First-principles data

* a-InGaZnO₄ at a low density of 5.24 g/cm³, Zn atom (neighbours O at 1.84, 1.86 and 1.87 Å; nearest metal Ga at 3.04 Å; 2.29 Å from the defect) at an O vacancy (charge +2; the missing O was bonded to 1 In and 3 Zn; nearest metals In at 2.2 Å, Zn at 2.3 Å, Zn at 2.4 Å, Zn at 2.5 Å and Ga at 3.6 Å): HSE06 ΔSCF on r2SCAN geometries (remark: not checked against measurements; a learned potential made the glass; includes a lasting rearrangement of the glass; without the cell's charged background, about 0.2 eV higher per unit of positive charge) Zn 2p binding energy relative to the average for zinc in the defect-free film 0.42 eV